Simulation summary

[r2SCAN] Ho3Tl5 [Cmcm], (100) surface: surface energy σ = 0.8 J m-2
[r²SCAN+rVV10] Sb2OS2 [P4/nmm]: magnetization M = 0.0 μ_B/atom
[r2SCAN] Hf2MoTl [Fm-3m, cubic]: volumetric mass density = 13.70 g cm⁻³, energy relative to competing phases = 174 meV/atom, atomization energy per atom = 5.06 eV atom⁻¹, density of states at the Fermi level = 0.50 per eV per atom
[r²SCAN+U+rVV10] Ni5O6 [C2/m, monoclinic], (131) surface: surface energy σ = 1.3 J m-2
[r2SCAN] Ta3Ga2C [P4132]: magnetization M = 0.0 μ_B/atom
[r2SCAN] Fe4Pt5Zn [P4/mmm, tetragonal]: rigidity modulus = 84 GPa, modulus of elasticity = 224 GPa
[r²SCANh] InGeTe [R-3m]: magnetization M = 0.0 μ_B/atom
[r2SCAN] Mg3TeO6 [R-3], (14-50) surface: surface energy σ = 1.5 J m-2